Relaxed structures from a DFT study of a free-standing (100) film of 6 cation layers cut from non-polar orthorhombic (Pbcn) HfO2; indexed on a 4.9 × 5.7 × 5.2 Å cell, at -3% biaxial strain, bare

They can include metastable forms, forms that only their symmetry keeps from distorting, and reference structures, such as a clean host or a free molecule. Many lattices were held, and may come from another functional. Learned potentials proposed many of the starting structures, and made any amorphous part.

A film (12 Hf and 24 O atoms), relaxed in r2SCAN+rVV10:
36
Lattice="5.0483 0 0 0 5.537 0 0 0 28.4" pbc="T T F"
O 1.976 3.584 6.987
O 4.563 0.761 7.148
Hf 3.138 2.208 7.792
Hf 0.705 4.953 7.95
O 4.632 3.318 8.584
O 2.195 0.604 8.728
O 2.357 2.952 9.574
O 0.039 5.494 9.869
Hf 3.958 3.838 10.497
Hf 1.572 1.297 10.651
O 0.509 3.072 11.494
O 2.797 5.123 11.642
O 3.074 2.232 11.827
O 0.554 0.498 12.277
Hf 1.374 4.203 12.992
Hf 3.849 0.922 13.158
O 4.755 4.63 14.074
O 2.307 2.932 14.333
O 2.348 0.093 14.376
O 4.807 1.985 14.517
Hf 1.382 1.461 15.604
Hf 3.83 3.634 15.566
O 0.59 3.262 16.54
O 3.105 1.92 16.601
O 0.514 0.412 17.147
O 3.053 4.719 17.162
Hf 3.793 0.888 18.209
Hf 1.264 4.223 18.183
O 4.939 2.499 19.007
O 2.411 2.634 19.019
O 0.017 5.264 19.586
O 2.539 5.4 19.599
Hf 1.319 1.58 20.403
Hf 3.841 3.555 20.393
O 2.897 2.131 21.413
O 0.369 3.004 21.41

A film (12 Hf and 24 O atoms), relaxed in r2SCAN+rVV10:
36
Lattice="5.0483 0 0 0 5.537 0 0 0 27.9" pbc="T T F"
O 0.259 0.435 6.981
O 2.783 5.111 6.982
Hf 3.731 0.999 7.992
Hf 1.206 4.548 7.992
O 4.958 2.721 8.767
O 2.433 2.826 8.767
O 2.317 0.043 9.389
O 4.841 5.503 9.389
Hf 1.162 1.664 10.173
Hf 3.686 3.883 10.173
O 3.025 2.11 11.142
O 0.501 3.437 11.142
O 0.537 0.69 11.86
O 3.062 4.857 11.86
Hf 3.739 1.148 12.809
Hf 1.215 4.399 12.809
O 4.928 2.596 13.772
O 2.404 2.952 13.772
O 2.404 0.183 14.129
O 4.928 5.364 14.128
Hf 1.215 1.631 15.092
Hf 3.739 3.917 15.091
O 3.062 2.088 16.04
O 0.538 3.459 16.04
O 0.5 0.668 16.758
O 3.025 4.879 16.758
Hf 3.686 1.114 17.727
Hf 1.162 4.433 17.727
O 4.841 2.735 18.511
O 2.317 2.812 18.511
O 2.433 0.057 19.133
O 4.958 5.49 19.133
Hf 1.206 1.779 19.908
Hf 3.73 3.767 19.908
O 2.782 2.342 20.918
O 0.258 3.204 20.919
